{"formula": "Al2Mn3Si3", "sg": "P-1, No. 2", "case": "point defect P(Si) (next to 1 Al and 6 Mn), 1 in 12", "xc": "r2SCAN+rVV10", "remark": "doubtful", "net spin moment of the cell [μB]": 10.94}